Q: What does r2SCAN+U give for GdTiO$_3$ (Cmcm)?
A: The largest atomic moment is 6.86 μB, the magnetisation is 0.00 T and the lead of parallel spins over the best other order is -30 meV per magnetic atom.
Experiment gives GdTiO3 (Pnma) a saturation moment per atom of 1.16 μB (at high field, magnetization).

Q: What does DFT (r2SCAN) give for CrN (P-6m2)?
A: The largest atomic moment is 1.79 μB, the magnetisation is 0.00 T, the size of the spin polarisation at Fermi level is 0.00 % and the lead of parallel spins over the best other order is -76.7 meV per magnetic atom.
In experiments on CrN (orthorhombic, Pnma), the ordered moment is 2.4 μB (for Cr).